LDA gives the (11-20) surface of Bh CoPt (space group P-6m2) (8.0 Å film) an electronic density of states near the Fermi level (within about 0.2 eV) of 1.463 states/eV per atom, a degree of spin polarisation around E_F of -69.34 % and a max. atomic spin moment m_s of 1.935 μ_B. PET-OMAD-S (machine-learned potential) gives tetragonal HgAuAgSiTe4 (space group I-4) a bulk modulus B of 49 GPa. As measured, MgO (Fm-3m) has an ionisation energy of 6.7 eV (MIES). PBE gives a B1 MgO(110) slab (film 6.0 angstroms in thickness) an ionization potential (IP) of 4.7 eV. LDA gives tetragonal BaSrTi2O6 (barium strontium titanium oxide) (space group P4/mmm) a volume of 12 Å³ per atom. PW91 predicts that a neutral germanium antisite on the silicon site (GeSi) (next to 4 Si) in trigonal SiGe (space group P-3m1) (Si-rich chemical potentials, 32 atoms per supercell, biaxial ε_∥ = -1.2% in (0001)) has a defect formation energy of 0.0 eV. PBEsol predicts that the (100) surface of D022 VPd3 (space group I4/mmm) (7.6 Å film) has a WF of 4.8 eV. PBEsol gives a rock-salt PbSe(110) slab (space group Fm-3m) (film 13.1 angstroms in thickness) an ionization potential (IP) of 4.8 eV. PBE+D3(BJ) predicts that TaMoS4 (space group Pm) (remark: doubtful) has an electronic density of states near the Fermi level (within about 0.4 eV) of 0.418 states/eV per atom.